First-principles data

When Si–Si bond cleavage by HF in water at the (100)-like Si(OH)$_{2}$-Si edge site of the H-terminated Si10 cage cluster (plus 3 explicit H2O, etchant conc. 1 M, proceeding associatively) is calculated with ωB97M-V/SMD//B3LYP-D4 (remark: this method missed its lab check), the Gibbs energy change ΔG for forming the prereaction complex from the separated reactants at 25 °C is 14.1 kJ/mol, the ΔG‡(TS1) relative to separated reactants (Si–F formation + 2 H transfers, 25 °C) is 55.3 kJ/mol, the ΔG of the first intermediate (adduct) vs. separated reactants at 25 °C is 53.5 kJ/mol, the Gibbs free energy change at 25 °C from the separated reactants to the second intermediate, with the bond broken and a new group bonded to the central atom is 43.0 kJ/mol, the free energy at 25 °C of the third activated complex (2 hydrogen transfers) with the separated reactants taken as zero is 47.4 kJ/mol and the ΔG$_{PC}$ relative to isolated reactants (T = 25 °C) is -92.0 kJ/mol.
When the reaction aniline → NHPh* + H* (by N-H scission, opening one of the surface's Si-N bonds) on Cl- and NH-capped β-Si$_{3}$N$_{4}$(0001) (6.0 and 6.0 sites/nm², respectively) (surface cell area 1.50 nm²) is calculated with r2SCAN+rVV10 (remark: this method missed its lab check on barriers; a higher saddle may lie on the way), the barrier height measured from the adsorbed state is 2.76 eV and the apparent barrier (transition state vs. separated reactants) is 2.35 eV.
We ran PBEsol on HSE06 geometries on Sc replacing Si in quartz (silica) (#154) (charge +1, spin 1, about C1 symmetry, nucleus: Si with 4 O at 1.59 to 1.67 Å, 3.96 Å from the atom with the most spin) (remark: a lower, rearranged state exists; the isotropic part lacks core polarization) and found that its isotropic hyperfine constant a(²⁹Si) is 13.4 MHz and its anisotropic ²⁹Si hyperfine constant b (A∥ = a + 2b) is -0.45 MHz.
We ran r²SCAN on V_O with added N near the a-SiO$_{2}$/a-InGaZnO$_{4}$ interface (model 2) (3.2 Å into the a-InGaZnO$_{4}$ from interface 1) (remark: one site in one model; a nearby site is lower; a lower state of another sort isn't counted; a lower structure may be missing; not checked against measurements) and found that its dissociation energy for release of a free N atom, E$_{F}$ = E$_{VBM}$ of a-InGaZnO$_{4}$ is 2.13 eV and its binding energy of N relative to a free N atom (positive if bound), Fermi level at midgap of amorphous InGaZnO$_{4}$ is 3.71 eV.
When aniline adsorbed on clean Ta(110) (intact molecule, surface coverage 0.81 nm^-2) is calculated with r2SCAN+rVV10 in VASP (remark: this method missed its lab check), the adsorption energy, negative when adsorption is favourable is -3.94 eV.
When tricarbonyl(trimethylenemethane)ruthenium adsorbed on a full inhibitor layer of acetylacetone (enol) (bound by Hacac → C5H7O2* + H*; 2.6 per nm²) on bare TiSi$_{2}$ (C54) (001) (surface cell area 1.57 nm²) is calculated with transition-state theory on optB88-vdW//r2SCAN+rVV10 (remark: not checked against measurements; the slab has a lower form; with estimated vibrations), the Arrhenius activation energy for molecular desorption (250 °C) is 0.64 eV, the 150 °C rate constant for desorption as the intact molecule, as log10(k/s⁻¹) is 9.9, the 250 °C rate constant for desorption as the intact molecule, as log10(k/s⁻¹) is 11.4 and the 350 °C rate constant for desorption as the intact molecule, as log10(k/s⁻¹) is 12.4.
We ran r2SCAN+rVV10 on few-layer WS$_{2}$ (5 layers, AbA BaB AcA BaB AbA stacking order) (site order: bottom to top, uppercase = anion) (remark: not checked against measurements) and found that its ⟨φ⟩_2 − ⟨φ⟩_1 (layer averages of the electrostatic potential at the atoms, numbered from the lowest layer) is 7.2 mV, its net electron transfer from layer 1 to the overlying layer 2 is -0.10 ×10¹² cm⁻², its ⟨φ⟩_3 − ⟨φ⟩_2 (layer averages of the electrostatic potential at the atoms, numbered from the lowest layer) is -54.1 mV, its net electron transfer from layer 2 to the overlying layer 3 is 1.70 ×10¹² cm⁻², its ⟨φ⟩_4 − ⟨φ⟩_3 (layer averages of the electrostatic potential at the atoms, numbered from the lowest layer) is 54.1 mV and its net electron transfer from layer 3 to the overlying layer 4 is -1.70 ×10¹² cm⁻².
When a B atom (in BCl2; bonded to 2 Cl, and to O of the surface) of reacted BCl3 (split into BCl2 (on Mo and O) and Cl (on Mo)) on Mo(110)-(2×1)-O (θ = 1/2, 3-fold hollow sites) (adsorbed at an areal density of 0.89/nm²) is calculated with r2SCAN ΔSCF on r2SCAN+rVV10 geometries (remark: not checked against measurements; other products may be lower), the E$_{B}$(B 1s) + Φ(adsorbate-free surface) − E$_{B}$(B 1s of B bonded to 3 Cl in gas-phase BCl$_{3}$) is -2.86 eV, the initial-state B 1s CLS vs B bonded to 3 Cl in BCl$_{3}$(g), after adding Φ of the adsorbate-free surface is 0.00 eV and the core-hole screening part of ΔE$_{B}$(B 1s) relative to B coordinated by 3 Cl in BCl$_{3}$(g), with the adsorbate-free work function Φ added is -2.86 eV.
When the gas-phase reaction Cu(acac)2 + H2 → CuH(acac) + Hacac (acac: acetylacetonato) is calculated with transition-state theory on r2SCAN-D4//PBE0-D3(BJ) (remark: not checked against measurements; the saddle lies below the separated products; oxidative addition wasn't searched), the log10 of the pseudo-first-order rate coefficient (s⁻¹) at 200 °C under 100 Pa of the co-reactant is -8.2, the log10 of the pseudo-first-order rate coefficient (s⁻¹) at 300 °C under 100 Pa of the co-reactant is -6.0 and the log10 of the pseudo-first-order rate coefficient (s⁻¹) at 400 °C under 100 Pa of the co-reactant is -4.4.
When the reaction Al* + F* + C2H6(g) → Al(C2H5)* + HF(g) at a top Al atom (originally bonded to 2 O and 2 F) on a-Al$_{2}$O$_{3}$ with 7.2 F/nm² (1.11 nm² supercell) is calculated with r2SCAN+rVV10 (remark: not checked against measurements; one patch of a glass that a learned potential made; the surface is metastable, as it has a lower form), the reaction energy of the ligand uptake step is 1.97 eV.
When Sn replacing In in IGZO (#10) (ordered cation sublattice, most stable configuration taken separately for each charge state) is calculated with r²SCAN (remark: not checked against measurements), the lowest eigenvalue of the elastic dipole tensor in charge state +1, with the Fermi level at the VBM (positive for lattice expansion) is -3.3 eV, the elastic dipole P$_{mid}$ (intermediate eigenvalue, positive for outward expansion of the crystal), charge +1, E$_{F}$ = VBM is -1.7 eV and the P$_{1}$ in the +1 charge state for E$_{F}$ = E$_{v}$ (elastic dipole principal values ordered P$_{1}$ ≥ P$_{2}$ ≥ P$_{3}$, positive for dilatation of the crystal) is 4.5 eV.
We ran DD-PBE0 on r2SCAN geometries on an extra Ca atom in organosilicate glass (SiCOH) with one methyl group to three Si (charge +2, mean over cells) (remark: not checked against measurements; the glass is a bond-switching model) and found that its barrier for 10 Å migration out of its deepest site is 1.33 eV.
When the aqueous conversion of [Hg(C2H8N2)(H2O)3]²⁺ (distorted square pyramidal, singlet, ligand bound by 2 amine N) to [Hg(C2H9N2)(OH)]²⁺ (linear, singlet, ligand bound by 1 amine N, protonated at amine N) (balanced by liquid water; ligand, in any protonation state: ethylenediamine) is calculated with LC-ωPBE-D3(BJ)/SMD//B3LYP-D4 with no outer waters (remark: not checked against measurements), the ΔG°(25 °C) is -21.6 kJ/mol.
When a silicon dangling bond with three oxygen back bonds near the interface between SiO$_{2}$ and the polar surfaces of 4H-SiC (4.6 Å into the amorphous SiO2 from interface 1, the Si face, (0001), of 4H-SiC against SiO2, total charge 0, reaction: Si-H + H2O → Si-OH + H2) is calculated with HISS (remark: one path at one site in one model; not checked against measurements), the relative energy of the initial configuration (zero: neutral passivated defect alone + gaseous H$_{2}$O) is -0.14 eV, the relative energy of the transition structure (zero: neutral passivated defect alone + gaseous H$_{2}$O) is 1.89 eV and the ΔE of the final state (reference: passivated site alone at q = 0 and free H$_{2}$O) is -0.87 eV.
We ran r2SCAN+rVV10 with HSE06 band edges on interstitial B in wurtzite CdS (P63mc) (remark: a lower state may be missing; an unsure finite-size correction) and found that its E(3+/1+) - E$_{VBM}$ is 1.28 eV and its E$_{CBM}$ - E(3+/1+) is 0.95 eV.
We ran r²SCAN on a defect pair of a substitutional B dopant and a substitutional In dopant in silicon-I (net magnetization 1 μB (q = -1), 0 μB (q = -2)) (remark: the pair isn't bound at some charges; from an extrapolated curve; such barriers missed their lab check, and real ones can be far lower) and found that its classical barrier to hole trapping by the defect in charge state -2, from configuration-coordinate curves is 1.95 eV.
When a H interstitial in wurtzite aluminum nitride (charge 0, spin 1/2, about C3v symmetry, nucleus: Al with 4 N at 1.89 to 1.92 Å and 1 H at 1.97 Å, 1.97 Å from the atom with the most spin, mean of 3 alike) is calculated with HSE06 (remark: this charge is never the stable one), the quadrupole coupling constant C$_{Q}$(²⁷Al) is 2.59 MHz, the asymmetry parameter of the electric-field-gradient (EFG) tensor is 0.15, the atomic spin population (Voronoi partitioning) is 0.004 electrons, the s-projected spin magnetization within the atom's PAW sphere is -0.001 electrons, the integrated p spin density inside the atomic PAW sphere is -0.003 electrons and the d-projected spin magnetization within the atom's PAW sphere is 0.007 electrons.
When the Σ3 (110) twist grain boundary in fcc Ag is calculated with r²SCAN (remark: not checked against measurements; a lower structure may exist; the work of separation may be too high; the cut leaves faces that lie above the crystal's plain ones), the work of separation into two free surfaces is 1.80 J m⁻².
When Cu replacing La in hexagonal lanthanum oxide (minimum-energy configuration at every charge state) is calculated with r²SCAN (remark: not checked against measurements), the acceptor ionization energy (0/1-) is 1.25 eV, the ∂(ε(0/-1) − E$_{VBM}$)/∂P is 5 meV/GPa and the pressure coefficient of the depth of the (0/-1) charge transition level below the conduction band edge is -3 meV/GPa.
When a defect pair of Al replacing Hf and Si replacing Hf in monoclinic hafnium oxide (charge -1, C1 symmetry, local vibrational mode: the highest of 3) is calculated with RPBE at r2SCAN's lattice (remark: its lab check passed, but had no case like this), the harmonic wavenumber is 867 cm⁻¹.
We ran ωB97M-V with measured sublimation enthalpies on the reaction Ir(CH2CHCHCH2)Cp(g) + 3 CH3OH(g) → Ir(s) + 9/2 C2H2(g) + 3 CO(g) + 7 H2(g) (remark: this method missed its lab check) and found that its ΔH(298 K) of reaction is 11.36 eV.
When the reaction CCCC* → 2 C2* on Ni/Si-terminated NiSi(111) is calculated with RPBE//rev-vdW-DF2 (remark: not checked against measurements), the reaction energy for separately adsorbed reactants and products is -0.17 eV.
We ran r2SCAN+rVV10 on wz-AlN:Ca,Ge with 4.17% Ca and 4.17% Ge as percentages of all cation sites (stress-free, Al$_{44}$Ca$_{2}$Ge$_{2}$N$_{48}$ SQS supercell, one configuration) and found that its effective coordination of N atoms is 3.9 and its mean bond distance of N to its bonded neighbours is 1.894 angstrom.
We ran HSE06 on Si migration by the vacancy mechanism in zinc-blende GaP (F-43m) (path: the lowest for long-range travel, on Ga's site, paired with a vacancy of Ga, charge -2) (remark: not checked against measurements) and found that its lowest principal value of the elastic dipole difference, saddle point minus orientation-averaged ground state (positive = expansive) is -5.1 eV, its intermediate principal component of the activation elastic dipole, saddle point minus orientation-averaged ground state (positive if it expands the crystal) is -3.6 eV and its max. principal value of the migration dipole tensor, transition state minus orientational average of the ground state (> 0 for expansion) is 5.3 eV.